## BaFeP2Rh (I-4m2), -0.5% uniaxial strain along [001]
DFT (PBEsol) results
lowest optical phonon frequency at Γ (imaginary shown as negative): 91.22 cm^-1

## sodium nickelate (P21/c), +1.5% shear strain between [100] and [010]
PBEsol+SOC results
computed band gap E_g: 0.00 eV

## CGeSi (P3m1), -1% uniaxial strain along [0001]
DFT (PBEsol) results
lowest optical phonon frequency at Γ (imaginary shown as negative): 80.55 cm^-1

## BeCu2S4Sn (I-4)
r²SCAN+SOC results
volume per atom: 18.4 Å^3/atom

## NbWCr2 (Fm-3m)
DFT-LDA results
volume per atom: 13.5 Å^3/atom

## CuHfPdPt (I-4m2)
BEEF-vdW results
ΔH_f: -0.74 eV per atom

## S3SeZn4 (R3m)
DFT (PBEsol) results
remark: without LO-TO splitting
ω_max(Γ): 334 cm^-1

## MgHg3ZnTe5 (R3m), +1.2% uniaxial strain along [11-20]
r2SCAN meta-GGA results
volume per atom: 33.9 Å^3/atom

## HfSiV (P4/nmm)
MACE-MPA-0 (machine-learned potential) results
ΔH_f: -0.73 eV per atom

## NiAs-type cobalt monosulfide (P63/mmc)
HSE06 hybrid DFT results
lowest optical phonon frequency at Γ (imaginary shown as negative): 141.1 cm^-1

## Mg2N2Zn (I4/mmm), -2% uniaxial strain along [100]
DFT (PBEsol) results
remark: doubtful: the gap is so narrow that the bands may be crossed or inverted
computed band gap E_g: 0.13 eV

## MnNb5 (P4/mmm)
MS0 results
volume per atom: 16.6 Å^3/atom

## Mg2Hg3SeTe4 (R3m), on the lattice of Mg2Hg3STe4
r2SCAN meta-GGA results
remark: without LO-TO splitting
ω_max(Γ): 272 cm^-1

## tetragonal rutile stannic oxide, +3.6% uniaxial strain along [001], other dimensions held
rigid-ion Morse (force field) results
total energy per atom referenced to zero strain: 19.04 meV/atom
tension-positive uniaxial stress: 13.66 GPa

## CSScY (P-6m2)
HSE06 hybrid DFT results
bulk modulus: 122 GPa

## AuTiZn4 (P6/mmm)
SevenNet-0 (machine-learned potential) results
lowest optical phonon frequency at Γ (imaginary shown as negative): 60.14 cm^-1